Simulation summary

| Formula | Symmetry | Theory | Result |
|---|---|---|---|
| Na5AcO4 | C2/m | r2SCAN | hole mass (at 23° from [101]) 0.61 m_e; hole mass (along b) 15 m_e |
| KAgCoCl5 | C2/c | r²SCAN+U+rVV10 | hole mass (at 2° from c) 1.6 m_e; hole mass (along b) 17 m_e; hole mass (at 2° from the normal to the bc plane) 22 m_e |
| double perovskite Sr2NiMoO6 | I4/m | r²SCAN+U | hole mass (in the ab plane) 1.9 m_e |
| K3Nd2YSe6 | C2/m | r²SCAN+rVV10 | hole mass (along b) 0.54 m_e; hole mass (along a) 0.54 m_e; hole mass (normal to the ab plane) 2.8 m_e |
| LiAgSb2Se4 | P2/m | r2SCAN | hole mass (at 2° from [10−1]) 0.12 m_e; hole mass (at 2° from [101]) 0.69 m_e; hole mass (along b) 1.3 m_e |
| Ba3WO5Br2 | Cmcm | r2SCAN | hole mass (along a) 1.7 m_e; hole mass (along c) 2.1 m_e |
| KYMgBr6 | P-31c | r²SCAN+rVV10 | hole mass (in the ab plane) 8.8 m_e; hole mass (along c) 2.2 m_e |
| LiNiPaO4 | Imma | r²SCAN+U | hole mass (along c) 1.8 m_e; hole mass (along a) 4.0 m_e; hole mass (along b) 6.1 m_e |